First-principles data

WC predicts that MnP-type PdSi (Pnma, No. 62) has an electronic density of states near the Fermi level (within about 0.4 eV) of 0.280 states/eV per atom.

DFT-PBEsol gives trigonal BiAsPI (P3m1, No. 156) (pressurized to 0.5 GPa) an electronic density of states near the Fermi level (within about 0.4 eV) of 0.369 states/eV per atom.

LAK predicts that trigonal Ge2Si9C (P3m1, No. 156) has an electronic density of states near the Fermi level (within about 0.4 eV) of 0.040 states/eV per atom.

DFT (r2SCAN) gives tetragonal Th2InH4 (I4/mcm, No. 140) an electronic density of states near the Fermi level (within about 0.4 eV) of 0.246 states/eV per atom, a Hill-averaged shear modulus GH of 63.89 GPa, a Young's modulus (Voigt–Reuss–Hill average) of 157.8 GPa, a stiffness matrix element C11 of 181.1 GPa, a stiffness matrix element C12 of 57.37 GPa and a stiffness matrix element C13 of 49.40 GPa.

PBE+D3(BJ) predicts that monoclinic Mo3ReS5Se3 (Pm, No. 6) ([010] axis strained uniaxially by +1%) has an electronic density of states near the Fermi level (within about 0.4 eV) of 0.271 states/eV per atom, a strain energy per atom of 0.671 meV per atom and a σ_uniaxial (tensile > 0) of 1.294 GPa.

DFT-PBEsol gives cubic Co3NiSi8 (Pm-3m, No. 221) an electronic density of states near the Fermi level (within about 0.4 eV) of 0.293 states/eV per atom.

DFT (r2SCAN) gives monoclinic ordered Sn0.375Ge0.625 (Pm, No. 6) an electronic density of states near the Fermi level (within about 0.4 eV) of 0.054 states/eV per atom.

DFT-PBE gives Al6NP3Sb2 (P3m1) (at 4.5 GPa) an electronic density of states near the Fermi level (within about 0.4 eV) of 0.116 states/eV per atom.